Simulation summary

Within HSE06 hybrid DFT, V4Cu2CN in P-3m1 is found to have a formation energy of -0.43 eV/atom.

hexagonal Ti3Ag in P63/mmc was studied in SCAN+rVV10, where its formation energy equals 0.05 eV/atom.

monoclinic MgHgS2 in Cm was studied in PBEsol+D3(BJ) (remark: doubtful: it includes the strain energy of another functional's geometry), where its formation energy equals -0.87 eV/atom.

rhombohedral Y2GeS in R-3m was studied in GGA-PBEsol, where its formation energy equals -1.56 eV/atom.

SrPbMg2O2S2 in P3m1 was studied in mBEEF (remark: doubtful: it includes the strain energy of another functional's geometry), where its formation energy equals -1.96 eV/atom.

Within GGA-PBEsol, hexagonal Ti2P in P-62m is found to have a formation energy of -1.17 eV/atom.

Ta2HfSnSe8 in C2/m was studied in HSE06+D3(BJ), where its formation energy equals -0.87 eV/atom.

Within GGA-PBEsol, rhombohedral KRhSe2 in R3m is found to have a formation energy of -0.73 eV/atom.

cubic K2LiYI6 in Fm-3m was studied in r2SCAN meta-GGA, where its formation energy equals -1.71 eV/atom.

Within GGA-PBEsol, rhombohedral Y2Se3 (yttrium(III) selenide) in R-3c is found to have a formation energy of -1.86 eV/atom.

orthorhombic InAg2Bi in Pmmn was studied in SevenNet-0 (machine-learned potential) (remark: doubtful: it relaxed to a cell whose proportions differ from the given one's by over 8%), where its formation energy equals 0.03 eV/atom.

Within GGA-PBEsol, tetragonal Ba2Pb2SbSe2Br in I4/mmm is found to have a formation energy of -1.09 eV/atom.